First-principles data

Compound & Space group & Case & Functional & Remark & Surface formation energy [J m-2] \\
\hline
CaNi4Sb2 & No. 136 & (100) facet, 7.5 Å film & DFT-LDA & doubtful: it includes the strain energy of another functional's geometry & 1.3 \\
TaV2Si6 & No. 21 & (001) facet, 19.2 Å film & GGA-PBEsol & - & 2.4 \\
PdPt3Ge2 & No. 26 & (010) facet, 15.2 Å film & r2SCAN meta-GGA & - & 1.2 \\
Co4Ni5 & No. 139 & (100) facet, 14.7 Å film & SOGGA & doubtful: it includes the strain energy of another functional's geometry & 2.9 \\
Cs3TaO4 & No. 121 & (100) facet, 9.2 Å film & MACE-MPA-0 (machine-learned potential) & - & 0.4 \\
HfNb2Mo8 & No. 12 & (100) facet, 7.8 Å film & GGA-PBEsol & - & 3.3 \\
PbCd2Se3 & No. 15 & (010) facet, 6.2 Å film & TM & doubtful: it includes the strain energy of another functional's geometry & 0.6 \\
Ti2Nb2CN3 & No. 123 & (110) facet, 8.6 Å film & GGA-PBEsol & - & 1.5 \\
MgHg2ZnS4 & No. 160 & (11-20) facet, 4.0 Å film & r2SCAN meta-GGA & - & 0.3 \\
InTeS & No. 14 & (001) facet, 13.2 Å film & r2SCAN meta-GGA & - & 0.3 \\
YPd2Ga & No. 62 & (001) facet, 8.3 Å film & r2SCAN meta-GGA & - & 1.4 \\
MgCd2Zn2S5 & Imm2 & (010) surface, 7.9 Å film & r2SCAN meta-GGA & - & 0.5 \\
SrMg2Rh2 & P4/mbm & (100) surface, 7.8 Å film & r2SCAN meta-GGA & - & 1.4 \\
HfPtPd2 & No. 139 & (100) facet, 4.0 Å film & HSE12s & doubtful: it includes the strain energy of another functional's geometry & 1.9 \\
VWSn & No. 139 & (101) facet, 12.5 Å film & PET-OMat-S (machine-learned potential) & - & 1.9 \\
ScNbCo2 & No. 123 & (110) facet, 8.6 Å film & DFT-LDA & doubtful: it includes the strain energy of another functional's geometry & 2.0 \\
HfPd2Cu & No. 123 & (110) facet, 7.1 Å film & r2SCAN meta-GGA & - & 1.5 \\
Zn3SSe2 & No. 9 & (010) facet, 17.6 Å film & r2SCAN meta-GGA & - & 0.5 \\
Y3IrO & No. 63 & (100) facet, 5.5 Å film & r2SCAN meta-GGA & - & 1.3 \\
Ir2Ni & No. 139 & (001) facet, 10.8 Å film & mBEEF & doubtful: it includes the strain energy of another functional's geometry & 3.5 \\
Ni8N & No. 225 & (111) facet, 16.4 Å film & MACE-MPA-0 (machine-learned potential) & - & 2.4 \\
Sr6Pt2Pd & No. 162 & (10-10) facet, 12.7 Å film & MACE-MPA-0 (machine-learned potential) & - & 0.5 \\
Mg2YAg & F-43m & (110) surface, 5.0 Å film & SevenNet-0 (machine-learned potential) & - & 0.6 \\
Ag2S & No. 19 & (100) facet, 8.8 Å film & r2SCAN+D3(BJ) & doubtful: it includes the strain energy of another functional's geometry & 0.5 \\